DFT results

1. clean (010)-oriented NiSi surface (Pnma convention, b shorter than a and c), surface Ni atom (bonded to 4 Si, and to S of the adsorbate; 0.1 Å above the adsorbate-free surface's top heavy atom) beside intact adsorbed COS, 0.89 nm⁻² coverage: PBEsol ΔSCF on r²SCAN+rVV10 geometries (remark: its lab check passed, but had no case like this; the thin slab distorts; the surface is metastable, as it has a lower form) Ni 2p3/2 relative binding energy (substrate line set to zero) -0.75 eV